r2SCAN meta-GGA predicts that ZrNiAs [P-6m2, No. 187] has a states at the Fermi level of 0.65 per eV per atom. r2SCAN+U gives ScAlV2O6 [P1, No. 1] an electron effective mass of 8.10 electron masses. r2SCAN meta-GGA predicts that Ca2Pd4ZnSi3 [P-4m2, No. 115] has a field gradient Vzz (Ca) of 0.68 ×10²¹ V/m², a field gradient's asymmetry (Ca) of 0.51, a quadrupole coupling size (Ca) of 0.670 MHz, a highest NQR line (Ca) of 0.140 MHz, a field gradient Vzz (Zn) of 2.80 ×10²¹ V/m² and a field gradient's asymmetry (Zn) of 0.00. r2SCAN + spin-orbit coupling gives C3H3NO2S2 [P21/c] a valence spin splitting of 0.00 meV, a valence spin splitting coefficient α of 0.00 eV Å, a conduction spin splitting of 0.00 meV and a conduction spin splitting coefficient α of 0.00 eV Å. r2SCAN meta-GGA predicts that HfNiCuIn [F-43m] has a colour CIELAB (L*) of 70, a colour CIELAB (a*) of 7, a colour CIELAB (b*) of 1 and a colour CIELAB (C*) of 8. r2SCAN + spin-orbit coupling gives GdNiSb [F-43m, No. 216] an orbital moments (spins along [1 −1 1], Gd) of 0.004 μB, an orbital moments (spins along [1 −1 1], Ni) of 0.008 μB, an orbital moments (spins along [110], Gd) of 0.003 μB and an orbital moments (spins along [110], Ni) of 0.003 μB. r2SCAN meta-GGA gives Hf3Mn2Ga6 [Pmmn, No. 59] a magnetic moment of 0.00 μB per atom. r2SCAN meta-GGA predicts that Ti6VIr5 [Cmmm, No. 65] has a reflectance (450 nm) of 49 %, a reflectance (550 nm) of 57 %, a reflectance (633 nm) of 62 % and a reflectance (650 nm) of 62 %. r2SCAN meta-GGA gives La2TiIr4P3 [P-4m2, No. 115] a nearest neighbours (Ir–P) of 2.39 Å, a nearest neighbours (Ti–Ir) of 2.49 Å and a nearest neighbours (La–P) of 3.12 Å. r2SCAN meta-GGA predicts that TiV4Al [Cmmm] has an elastic constant (C44) of 85.8 GPa, an elastic constant (C55) of 56.4 GPa and an elastic constant (C66) of 94.1 GPa. r2SCAN meta-GGA predicts that BaY3F11 [P-1, No. 2] has a mean Bader basin volume (Ba) of 22.0 Å³, a mean Bader basin volume (Y) of 11.9 Å³ and a mean Bader basin volume (F) of 13.2 Å³. r2SCAN meta-GGA gives MgZrIr [Pnma] an absorption of a small sphere in water (400 to 700 nm) of 14 μm²/μm³ and an absorption of a small sphere in water (700 to 1350 nm) of 6.1 μm²/μm³. r2SCAN+U predicts that chromium antimonate [Cmmm, No. 65] has a hole mass (along c) of 2.1 m_e, a hole mass (along b) of 4.8 m_e and a hole mass (along a) of 5.0 m_e. r2SCAN meta-GGA predicts that Na2PdPtIn4 [Amm2, No. 38] has a mean Bader charge (Na) of 0.81 e, a mean Bader charge (Pd) of -1.01 e, a mean Bader charge (Pt) of -1.37 e and a mean Bader charge (In) of 0.19 e. GW (G₀W₀@r2SCAN) gives BiGa2Al(BO3)4 [C2, No. 5] a computed band gap of 6.38 eV. r2SCAN+rVV10 gives Cs2KTl2Br7 [I4/mmm, No. 139] a states at Fermi level with spin-orbit coupling of 0.19 per eV per atom. r2SCAN meta-GGA gives Sr3Pd2Ag [Pnma, No. 62] a mean Bader basin volume (Sr) of 22.4 Å³, a mean Bader basin volume (Pd) of 39.3 Å³ and a mean Bader basin volume (Ag) of 28.5 Å³. r2SCAN+rVV10 gives Rb2Bi2USe6 [C2/m] an electron mass (at 5° from c) of 18 m_e, an electron mass (at 5° from the normal to the bc plane) of 21 m_e and an electron mass (along b) of 47 m_e. r2SCAN+rVV10 gives K3PaSn2Te6 [C2/m] a mean Bader charge (K) of 0.79 e, a mean Bader charge (Pa) of 1.91 e, a mean Bader charge (Sn) of 0.77 e and a mean Bader charge (Te) of -0.97 e. HSE06 hybrid DFT predicts that NaBa4Pu3O12 [C2/m, No. 12] has a computed band gap of 2.74 eV. r2SCAN meta-GGA predicts that TaNiRuPt [Pmmm, No. 47] has an electrons per atom (filled shells, Pt 5d) of 8.8 and a band centre from the Fermi level (filled shells, Pt 5d) of -4.39 eV. r2SCAN+U predicts that LiTl3Cr2Cl9 [P-3m1] has an other spins edge below the valence band top of 1.80 eV and an other spins edge above the conduction band bottom of 2.20 eV. r2SCAN meta-GGA predicts that Pt2ZnAl2 [P4/mbm] has a reflectance (450 nm) of 63 %, a reflectance (550 nm) of 60 %, a reflectance (633 nm) of 60 % and a reflectance (650 nm) of 60 %. r2SCAN meta-GGA gives potassium hexafluorotechnetate(IV) [P-3m1, No. 164] a gap slope with pressure of -16.5 meV/GPa, a computed gap slope with log volume of 0.54 eV, a computed least direct gap slope with log volume of 0.42 eV, a log moment slope with log volume of 0.01 and a hydrostatic bulk modulus of 32.8 GPa. r2SCAN+U+rVV10 shifted to the HSE06 gap gives PbCrSn2Cl8 [P-1, No. 2] a refractive index at long wavelengths of 1.99, an electronic permittivity of 3.97, a refractive index at 589 nm of 2.05, a birefringence at long wavelengths of 0.086, a birefringence at 589 nm of 0.090 and a Abbe number of 22. r2SCAN meta-GGA gives Na3In3IrO8 [R-3m, No. 166] an electron mass (in the ab plane) of 1.2 m_e. r2SCAN+rVV10 predicts that Ba2Pt3AgSb4 [P-4m2] has a volume of 24.5 Å³ per atom. r2SCAN+U+rVV10 gives CuMn2Br5 [Cm, No. 8] a nearest neighbours (Cu–Br) of 2.29 Å and a nearest neighbours (Mn–Br) of 2.48 Å. r2SCAN + spin-orbit coupling gives K4AuBrCl2 [P2/m, No. 10] a valence spin splitting of 0.00 meV, a valence spin splitting coefficient α of 0.00 eV Å, a conduction spin splitting of 0.00 meV and a conduction spin splitting coefficient α of 0.00 eV Å. r2SCAN+U predicts that Cs2RbPuCl6 [P21/c, No. 14] has an energy above hull of 8 meV/atom and a density of 3.54 g/cm³. r2SCAN meta-GGA predicts that HfZr2Fe9 [R-3m, No. 166] has a shear modulus of 86.8 GPa, a Young's modulus of 220 GPa, a Poisson ratio of 0.27, a density of 8.44 g/cm³, a hydrostatic bulk modulus of 156 GPa and a universal anisotropy index of 0.10. r2SCAN+U gives MnPtSbO6 [Pc, No. 7] an electron mass (at 21° from the normal to the bc plane) of 0.96 m_e, an electron mass (at 2° from [10−1]) of 1.6 m_e and an electron mass (along b) of 3.1 m_e.